## SrCu2O2 in I41/amd, +1.5% biaxial strain in the (110) plane
r²SCAN results
V/N: 14.8 Å³ per atom